Compound  Symmetry  System  Theory  Remark  Result  expt.
RhZnSb  F-43m, #216  neutral Sb vacancy defect (Vac_Sb), 24-atom cell  r²SCAN+rVV10+SOC  -  density of states within about 0.4 eV of the Fermi level 0.509 states/eV per atom  -
K3LaBr6  R-3, #148  (11-20) slab, 12.4 Å film  HSE06  -  electron affinity 2.16 eV  -
MnGaAl2  I4/mmm, #139  (100) slab, 3.7 Å film  PBEsol  -  density of states within about 0.2 eV of the Fermi level 0.730 states/eV per atom; spin polarisation near the Fermi level -46.52 %; largest spin moment on one atom 1.010 μB  -
RuSb  Pnma, #62  -  PBEsol+DMFT  -  largest lasting moment of a d shell in the paramagnet 0.136 μB; largest instantaneous moment of a d shell 1.424 μB; mass enhancement of the quasiparticles 1.186  -
GeS2 (germanium disulfide)  Fdd2, #43  S-site Bi (Bi_S) (site 2 of 3), 1 in 24  HISS  doubtful  calculated widest gap near the Fermi level 1.661 eV  undoped GeS2 (amorphous): optical gap 3.07 eV
Li2AcBS4  I-42m, #121  (100) slab, 9.5 Å film  r2SCAN  -  ionization potential 6.20 eV  -
CoAgAl2  I-4m2, #119  (100) slab, 9.1 Å film  LDA  -  work function 4.67 eV  -
Y8CTe3S3  R-3m, #166  S-site Se (Se_S), 1 in 6  GAM  doubtful: it includes the strain energy of another functional's geometry  substitution energy 0.69 eV  -
Nb4Mn5Al  P4/mmm, #123  (110) slab, 6.4 Å film  HSE06  doubtful  work function 4.44 eV  -
YSc4In3N8  C2/m, #12  N-site P (P_N) (next to 2 In, 2 Sc and 2 Y), 1 in 16  LDA  doubtful: it includes the strain energy of another functional's geometry  substitution energy 3.34 eV  -
V5Cr  Cmmm  Mn substituting for V (site 2 of 3), 20% Mn  r2SCAN  -  density of states within about 0.4 eV of the Fermi level 0.930 states/eV per atom  -
CdZn7Se2Te6  Pmm2, #25  neutral Se vacancy defect (Vac_Se) (site 2 of 2), 32-atom cell  r2SCAN  -  calculated widest gap near the Fermi level 1.722 eV; calculated gap between filled and empty levels 1.722 eV  -